[DFT (r2SCAN)] bixbyite O₃Sc₂, Ru atom occupying a Sc lattice site (Ru_{Sc}), Wyckoff 8a site, 6-fold coordinated by O, mean neighbour distance 2.12 Å: closest ruthenium–oxygen distance, charge state +4 = 1.88 angstrom, magnitude of the Ru displacement from its lattice site for defect charge +4 = 0.00 angstrom, closest ruthenium–oxygen distance, charge state +3 = 1.93 angstrom, magnitude of the Ru displacement from its lattice site for defect charge +3 = 0.01 angstrom, closest ruthenium–oxygen distance, charge state 0 = 2.07 angstrom, magnitude of the Ru displacement from its lattice site for defect charge 0 = 0.00 angstrom
[hybrid DFT (HSE06)] rhombohedral BaO₃Ti (#160), Ru atom occupying a Ba lattice site (Ru_{Ba}): closest ruthenium–oxygen distance, charge state +4 = 1.59 angstrom, magnitude of the Ru displacement from its lattice site for defect charge +4 = 1.09 angstrom, closest ruthenium–oxygen distance, charge state +2 = 1.88 angstrom, magnitude of the Ru displacement from its lattice site for defect charge +2 = 1.01 angstrom, closest ruthenium–oxygen distance, charge state +1 = 1.88 angstrom, magnitude of the Ru displacement from its lattice site for defect charge +1 = 1.00 angstrom